S on C's site next to S on C's site in C [Fd-3m] (charge +1, spin 1/2, about C2h symmetry, nucleus: C with 4 C at 1.52 to 1.56 Å, 2.91 Å from the atom with the most spin, mean of 4 alike) was studied in hybrid DFT (HSE06), where its ¹³C Fermi contact term a equals 11.1 MHz, its ¹³C anisotropic hyperfine parameter b (A∥ = a + 2b) equals 0.48 MHz, its site spin magnetisation (Voronoi-cell integration) equals 0.003 electrons, its atomic s spin population ρ<sub>s</sub> (PAW sphere) equals 0.001 electrons and its N<sub>p</sub>↑ − N<sub>p</sub>↓ in the atom's PAW sphere equals 0.001 electrons.

Within hybrid DFT (HSE06), a complex of Mg at the Si position and Sc at the Si position in 4H-SiC (4H polytype, charge -1, spin 1, on the hexagonal site of Si and the quasi-cubic site of Si, about C1 symmetry, nucleus: C with 3 Si at 1.85 to 1.86 Å and 1 Mg at 2.14 Å, 3.3 Å from the atom with the most spin) (remark: the ground state is unsure) is found to have a ¹³C Fermi contact term a of 22.9 MHz, a ¹³C anisotropic hyperfine parameter b (A∥ = a + 2b) of 24.9 MHz, a site spin magnetisation (Voronoi-cell integration) of 0.520 electrons, an atomic s spin population ρ<sub>s</sub> (PAW sphere) of 0.016 electrons and a N<sub>p</sub>↑ − N<sub>p</sub>↓ in the atom's PAW sphere of 0.282 electrons.